Simulation summary

crystal & space group & case & method & remark & result \\
\hline
an O vacancy with added N near the interface of amorphous HfO2 on amorphous InGaZn4O7 & - & 0.2 Å into the amorphous HfO2 from interface 1 & DFT-r2SCAN & one site in one model; one charge is only metastable; includes a wider rearrangement of the stack; the same calculation in HSE06 missed its lab check & transition level above valence band of amorphous InGaZn4O7 (+2/+1) 1.49 eV; transition level above valence band of amorphous InGaZn4O7 (+1/0) 2.36 eV; transition level above valence band of amorphous InGaZn4O7 (+1/-1) 1.70 eV \\
initially bare diamond(100), with symmetric dimers (2×1), after adsorbing 4.0 HF per nm² & - & removal of one surface atom as CF(g), 1.01 nm² cell & HSE06//r²SCAN+rVV10 & not checked against measurements; an upper bound; r2SCAN+rVV10's magnetism here may be an artefact & removal energy (at the easiest site found, with any ligands taken from the surface) 8.77 eV \\
initial intermediate of acidic (H3O⁺) hydrolysis of the Si-N bond in the silicon nitride cluster Si(NH2)3-NH2 in water & - & 4 further explicit waters, etchant at 1 mol/L, associative path; at this point: adduct & B3LYP-D4/C-PCM & a structure keeps a stray imaginary mode & Si-N distance (bond to the leaving group) 1.717 Å; Si-O distance (new bond) 1.890 Å; angle between the new bond and the bond to the leaving group 90 degrees \\
reaction SiHCl3* → SiCl3* + H* on Si-terminated PtSi(011) (axes b < a < c) precovered with 3.8 CH2CHCH2 per nm² & - & simulation cell of 1.58 nm² in the surface plane & optB88-vdW//rev-vdW-DF2 & the same calculation in rev-vdW-DF2 missed its lab check on clean surfaces' barriers; the barrier may be too high, as the path starts above the reactants' lowest state & activation barrier from the adsorbed reactant 0.90 eV; energy of the transition state relative to the gas-phase reactant 0.30 eV \\
Si2N2O glass & - & reaction Si-N + HCl → Si-Cl + H-N of one molecule with one Si-N bond, for one 1.72 Å bond between the attacked Si (bound to 1 O, 3 N) and the leaving N (bound to 3 Si, at 87° and 122° to the bond), selected for a low-energy transition state & transition-state theory on r²SCAN+rVV10 & not checked against measurements; a learned potential made the glass; the highest of 2 saddles; the attacked bond doesn't fully break; no tunnelling or back reaction & log10 of the prefactor in s⁻¹ (including the zero-point term, 25 °C) 13.8; log10 of the rate constant in s⁻¹ (once the molecule is beside the bond, 400 °C) 12.4; log10 of the rate per bond in s⁻¹ (in equilibrium with the gas at 1 bar, 400 °C) 2.5; log10 of the prefactor in s⁻¹ (including the zero-point term, 400 °C) 13.2; log10 of the rate constant in s⁻¹ (once the molecule is beside the bond, 900 °C) 12.6; log10 of the rate per bond in s⁻¹ (in equilibrium with the gas at 1 bar, 900 °C) 3.8 \\
gaseous TeMe(NiPr2) & - & name: (diisopropylamido)(methyl)tellurium & B2GP-PLYP-D3(BJ)//ωB97X-D3(BJ) & not checked against measurements & vertical ionization energy 7.51 eV; adiabatic electron affinity (the anion is in loosely held pieces) 0.28 eV; anion vertical detachment energy (the anion is in loosely held pieces) 1.93 eV \\
acid ionization [B(C2O4)(OH)(H2O)](aq) ⇌ H⁺(aq) + [B(C2O4)(OH)2]⁻(aq) & - & ligand, in any protonation state: oxalate & r²SCAN-D4/SMD//B3LYP-D4 with 12 explicit outer waters & the same calculation in ωB97M-V/SMD missed its lab check; the method's mean absolute error on like measurements is 2.6 log units; a species often fell apart among outer waters & pKa at 25 °C 0.9 \\
gas-phase dissociative electron attachment e⁻ + Ni(dmae)2 → Ni(dmae) + dmae⁻ & - & dmae: 2-dimethylaminoethoxo & ωB97M-V//ωB97X-D3(BJ) & not checked against measurements & thermochemical threshold energy at 0 K 2.72 eV \\
In-Ga-Zn oxide (amorphous, 10:1:1 metal atomic ratio) & - & O atom (neighbours In at 2.00 Å (which has 5 O), In at 2.09 Å (5 O), In at 2.12 Å (6 O)), pristine structure from quench run 7, 1 eV line broadening, absolute energy scale set by the measured peak of ZnO & r²SCAN with half a core hole & such values missed their lab check; a learned potential made the glass & onset of the O K-edge absorption (where the cross-section reaches 0.25 Mb) 531.20 eV; centroid of the O K-edge absorption (over 528 to 548 eV) 538.63 eV; peak energy of the O K-edge absorption (1st of 4 peaks) 533.1 eV; peak energy of the O K-edge absorption (2nd of 4 peaks) 536.9 eV; peak energy of the O K-edge absorption (3rd of 4 peaks) 542.0 eV; peak energy of the O K-edge absorption (4th of 4 peaks) 544.1 eV \\
ZrSSe over SnS2 (S, Zr and Se planes from the bottom up) under AbC AcB-to-AbC BaC sliding & - & anion positions in capital letters, lowest plane first, strained to remove the lattice mismatch & optB86b-vdW & not checked against measurements; sensitive to the choice of valence shells & interlayer binding energy (in AbC BaC stacking) 20.96 meV/Å²; sliding barrier (out of AbC BaC stacking) 23.01 meV per unit cell; sliding barrier per area (out of AbC BaC stacking) 1.953 meV/Å²; sliding barrier (out of AbC AcB stacking) 7.83 meV per unit cell; peak interlayer shear stress (out of AbC BaC stacking) 406 MPa \\
clean Cu(111) & - & C atom (bonded to O and Co; one of 2 alike) of intact adsorbed Co2(CO)8, surface coverage 1.14 nm⁻² & r²SCAN+rVV10 & at best metastable, as a reacted form is lower & bond length C-O 1.14 Å; bond length C-Co 1.76 Å; height above the adsorbate-free surface's top heavy atom 4.0 Å \\
alpha-Bi2Se3 & - & carbon interstitial & r²SCAN+rVV10 with HSE06 band edges & a charge may not be stable; a lower state may be missing; this method missed its lab check & lowest stable charge -2 e \\
La/H co-doped ZrO2 (antipolar o-phase, Pbca, 3.12% La on cation sites, 1.56% H on anion sites) & - & fully relaxed, single Zr31LaO63H SQS & r²SCAN+rVV10 & - & effective coordination number of H 2.9; mean bond length of H 2.117 Å \\
HfSiO4 & I4_1/amd & lanthanum incorporated on the hafnium sublattice, charge +1, spin 1, about C1 symmetry, nucleus: O with 1 Si at 1.60 Å, 1 Hf at 2.12 Å and 1 La at 2.44 Å, 2.42 Å from the atom with the most spin & DFT-HSE06 & the defect's images may have set the spin's place & isotropic ¹⁷O hyperfine coupling a -2.52 MHz; axial ¹⁷O hyperfine coupling b (A∥ = a + 2b) -7.56 MHz; quadrupole coupling eQVzz/h of ¹⁷O 3.55 MHz; field-gradient asymmetry η 0.59; net spin on the atom (in its Voronoi cell) 0.083 electrons; net s spin on the atom (in its PAW sphere) 0.001 electrons \\
gaseous Hf(O)H & - & name: hydridooxohafnium & PBE0-D3(BJ)//ωB97X-D3(BJ) & - & adiabatic electron affinity 1.33 eV \\
short-circuited bottom SrRuO3(001) (SrO-terminated) / tetragonal P4mm BaTiO3(001) / top SrVO3(001) (SrO-terminated) capacitor & - & 17 cation planes thick, ending in TiO2, cubic perovskite SrRuO3 and cubic perovskite SrVO3 strained to fit the film, abrupt single-domain model, polarized away from the top interface, reached by spontaneous reversal from the opposite polarity, planes counted from the interface that the polarization points away from & r²SCAN+rVV10 & not checked against measurements & density of states at the Fermi level in cation plane 7 1.2e-06 per eV per cation; density of states at the Fermi level in cation plane 8 2.3e-08 per eV per cation; density of states at the Fermi level in cation plane 9 1.7e-06 per eV per cation; density of states at the Fermi level in cation plane 10 1.2e-07 per eV per cation; density of states at the Fermi level in cation plane 11 2.5e-05 per eV per cation; density of states at the Fermi level in cation plane 12 1.8e-06 per eV per cation \\
Pd diffusion along the coincidence interface of Rh(111) with O-terminated α-quartz SiO2(0001) & - & matched at 13:4 surface cells, rotated by 13.9°, SiO2 strained by -1.5% and -1.5% & DFT-PBEsol & the same calculation in r2SCAN missed its lab check; an idealized interface & energy of the substitutional Pd above the most stable state of Pd there 0.00 eV; energy of the pair of substitutional Pd and a vacancy on Rh sites above the most stable state of Pd there 0.37 eV; energy of the Pd interstitial or interstitialcy above the most stable state of Pd there 1.11 eV \\
Zr2Al2O7 glass & - & one H2 molecule, at one cell's bottleneck, in a ring of 2 Al, 3 Zr and 5 O atoms, centred 1.23 Å from the nearest atom of the undisturbed glass, closest contact H to O 1.71 Å & r²SCAN+rVV10 & a learned potential made the glass; bonds of the glass change; for the intact gas, which may also react with the glass; one of the path's saddles is unconfirmed, so the barrier may be too low; a lower path may be missing & length of the hop over the barrier 3.9 Å; largest net move of an atom of the glass in the hop over the barrier 0.3 Å; barrier of that single hop from its shallower side (at coarser settings) 0.65 eV; barrier of that single hop from its deeper side (at coarser settings) 1.05 eV \\
ordered In0.25Al0.75As & P-43m & germanium incorporated on the arsenic sublattice, ordered alloy & DD-RSH-CAM & this method missed its lab check on levels & zero phonon line (electron capture at charge 0) 1.74 eV; relaxation energy (electron capture at charge 0) 0.28 eV; mean phonon energy (electron capture at charge 0) 28 meV; lower bound on the Huang Rhys factor (electron capture at charge 0) 10.2; classical barrier to nonradiative capture (electron capture at charge 0) 1.86 eV; emission peak if radiative (electron capture at charge 0) 1.46 eV \\
reaction RuCp2* → Ru(cyclo[CCHCHCHCH])(Cp)* + H* on Al-terminated RuAl(100) precovered with 3.1 CH3CH(CH2)CH3 per nm² & - & simulation cell of 1.61 nm² in the surface plane & harmonic transition-state theory on RPBE//rev-vdW-DF2 & the saddle has no imaginary mode on a rigid slab; may be too fast, as any rise to the separated fragments isn't counted & log10 of the reaction probability per collision from the gas (300 °C, if the layer doesn't block it) -30.3 \\
Cu(Me-amd) adsorbed on Al/Cu-terminated θ-CuAl2(101) & - & Me-amd: N,N'-dimethylacetamidinate & detailed balance with unit sticking on r²SCAN+rVV10//rev-vdW-DF2 & the same calculation in rev-vdW-DF2 missed its lab check on binding energies & log10 of the desorption rate constant in s⁻¹ (200 °C) -37.6; log10 of the desorption rate constant in s⁻¹ (300 °C) -27.7; log10 of the desorption rate constant in s⁻¹ (400 °C) -20.8 \\
a-InGaZnO4 (low density, 5.53 g/cc) & - & O atom (bonded to 1 In, 1 Ga and 1 Zn; 2.77 Å from the defect) at an O vacancy with one H 3.2 Å away (charge -1; as H on metal; the missing O was bonded to 3 In and 1 Ga; the metals nearest to the vacant site are Zn at 1.4 Å, In at 1.8 Å, In at 2.3 Å, Ga at 3.0 Å and Ga at 3.5 Å) & DFT-r2SCAN & such values missed their lab check; a learned potential made the glass; metals trap two of the electrons, and in HSE06 such forms are almost never as stable as charge +1; includes a lasting rearrangement of the glass; the sign means little, as η is near 1 & quadrupole coupling C_Q of ¹⁷O -5.15 MHz; field-gradient asymmetry η 0.90 \\
aqueous [Rh(C3H4N2)(OH)(H2O)4]²⁺ & - & octahedral, singlet, ligand bound by 1 ring N, protonated at ring N; ligand, in any protonation state: imidazole & B3LYP-D4/C-PCM with no outer waters & - & bond length from Rh to the ligand's ring N 1.992 Å; bond length from Rh to hydroxide 1.965 Å; shortest bond length from Rh to water 2.055 Å; longest bond length from Rh to water 2.134 Å \\
Mg/Si co-doped rocksalt Al0.67Sc0.33N with 8.33% Mg and 8.33% Si on the cation sites & - & fully relaxed, single Al24Sc16Si4Mg4N48 SQS & r²SCAN+rVV10 & this method missed its lab check & energy relative to the wurtzite phase 129.2 meV per formula unit \\
Ga dangling bond (backed by two As and one O) with Ge in place of the Ga near the interface of Al2O3 on cation-terminated In0.5Ga0.5As(001) & - & 0.3 Å deep in In0.5Ga0.5As, measured from interface 2, its cation-terminated (001) bottom face adjoining Al2O3 & DFT-r2SCAN & one site in one model; not checked against measurements & passivation reaction energy (negative if exothermic) exchanging atoms with Ge and α-Ga (Fermi level at mid-gap of In0.5Ga0.5As) 0.91 eV \\
single Mn atom adsorbed on Au(100) & - & - & transition-state theory on r²SCAN+rVV10 & this method missed its lab check on barriers; the prefactor is assumed, and may be tenfold off & rate per path of exchange with a surface atom (25 °C) 6.2e+08 s⁻¹; rate per path of exchange with a surface atom (100 °C) 3.7e+09 s⁻¹; rate per path of exchange with a surface atom (250 °C) 2.8e+10 s⁻¹; rate per path of exchange with a surface atom (400 °C) 8.6e+10 s⁻¹ \\
4H-SiC & - & silver incorporated on the silicon sublattice, 4H polytype, charge -2, spin 1/2, on the hexagonal site of Si, about C1 symmetry, nucleus: C with 4 Si at 1.87 to 1.90 Å, 6.35 Å from the atom with the most spin & DFT-HSE06 & - & principal ¹³C hyperfine value (smallest in size) 6.29 MHz; principal ¹³C hyperfine value (middle in size) 6.35 MHz; principal ¹³C hyperfine value (largest in size) 22.3 MHz; core-polarization part of the isotropic ¹³C hyperfine coupling -5.91 MHz \\
solid Zn(C8H14NO)2 (C8H14NO has SMILES CCCN=C(C)C=C(C)[O-]) & - & molecular lattice, space group C2, primitive-cell Z = 2 & rev-vdW-DF2 & - & lowest optical phonon wavenumber at Γ 26 cm-1 \\
clean Mo(110) & - & band of the antisymmetric Mo-N stretch of N bonded to C and three Mo (the lower in wavenumber of 2 such; one mode per cell) at the reacting site after the step NMe2* → NMe* + CH3* (earlier: NMe2 is adsorbed alone), lateral cell size 1.1 nm² & DFT-PBEsol & the product may have lower forms & mean length of the stretching bonds 2.094 Å \\
interstitial carbon atom at the commensurate interface between tetragonal MoSi2(110) and the N-terminated (0001) surface of WC-type TaN & - & 0.71 nm² of interface per solute atom, surface cell ratio 4:9, relative rotation 0.1°, residual TaN strain 2.8% / 2.5% & RPBE & the same calculation in r2SCAN missed its lab check; an idealized interface, with no sites tried inside the TaN; the fracture surfaces are metastable & Rice-Wang change in the work of separation per solute atom (negative if embrittling) (solute on the TaN fracture surface) 0.80 eV \\
AlF3 & - & Al primary knock-on atom (PKA), α-AlF3, 6 F neighbours, 176-atom supercell at 0 K, PKA direction [0.3 0.7 -1 0.59], 9° from the closest bond direction, impact parameter 0.3 Å with the F atom 1.8 Å ahead, single trajectory at E_PKA = 67.5 eV & HSE06 on r²SCAN geometries & not checked against measurements & energy stored in the relaxed damage 5.47 eV \\
the reactant complex of the gas-phase protolysis RuO(OH)2F2 + H2O → RuO(OH)3F + HF & - & singlet & ωB97X-D3(BJ) & - & H-F distance (bond that the reaction forms) 2.03 Å; H-F Mayer bond order (bond that the reaction forms) 0.03 \\